First-principles data

N on O's site in amorphous InGaZnO4 of low density (5.24 g/cm³), at an O site originally bonded to Ga at 1.80 Å, Ga at 1.87 Å, Zn at 1.95 Å by HISS (remark: a learned potential made the glass; not checked against measurements, and a related check on crystals missed; a single hole may be bound too weakly; one site in one model) → effective electron correlation energy (U) 1.29 eV